MoZrS4 (space group P-6m2), Bi substituting for S (next to 3 Mo), 1 in 16 by rev-vdW-DF2 (remark: doubtful: it includes the strain energy of another functional's geometry) → substitution energy E_sub 1.9 eV
LiTiO₂(001) (space group No. 141), 6.3 Å thick film by r2SCAN+rVV10 → electron work function 2.2 eV
chalcopyrite MgSnAs₂(110) (space group No. 122), 8.6 Å thick film by PBE+D3 → theoretical VBM–CBM gap 0.9 eV
CsCNS (space group No. 62), substitutional aluminum impurity at the carbon site (Al_C), 1/8 substitution by DFT-r2SCAN → average nearest-neighbor distance at the doped site 1.791 angstrom, per-atom volume change ΔV/V0 2.630 %